Compound & System & Theory & Remark & Standard deviation over sites at the top of the valence band of the formation energy (charge +2) [eV] \\
\hline
hole-induced peroxide defect (self-trapped holes, net charge +2) in amorphous InGaZnO4 generated by melt quenching at 3 K/ps & Fermi level at the conduction band minimum, against the perfect film & HSE & a learned potential made the glass; not checked against measurements, and a related check on crystals missed & 0.33 \\